First-principles data

DD-r2SCAN gives Ge on Ga's site next to Mn on Ga's site in wurtzite GaN [P63mc] (in its lowest form at each charge) (remark: the pair may not be bound; not checked against measurements) a (+2/+1) charge transition level above the VBM of 0.64 eV, a pressure coefficient of the (+2/+1) transition level relative to the valence band maximum of 5 meV/GPa and a pressure coefficient of E_C − ε(+2/+1) of 32 meV/GPa.